compound; symmetry; system; functional; remark; log10 of the vacancy-to-host-atom ratio at which half of the nitrogen is trapped at 100 °C; log10 of the vacancy-to-host-atom ratio at which half of the nitrogen is trapped at 400 °C; log10 of the vacancy-to-host-atom ratio at which half of the nitrogen is trapped at 800 °C
AuAl2; Fm-3m; N trapped at a vacancy of Au; r²SCAN+rVV10 on rescaled r²SCAN geometries; not checked against measurements; -33.8; -18.8; -11.8
cubic trinickel silicide; Pm-3m, No. 221; one N atom captured by the Ni monovacancy; r²SCAN+rVV10 on rescaled r²SCAN geometries; not checked against measurements; -13.2; -7.8; -5.3
IrAl; Pm-3m; N trapped at a vacancy of Ir; r²SCAN+rVV10 on rescaled r²SCAN geometries; "not checked against measurements; the real crystal is probably full of vacancies, unlike this ideal one"; -34.2; -18.9; -11.8
cubic nickel monoaluminide; Pm-3m, No. 221; one N atom captured by the Al monovacancy; r²SCAN; "not checked against measurements; the lone vacancy reconstructs, with one Ni atom moved from its own site to a site of Al"; -16.0; -8.9; -5.6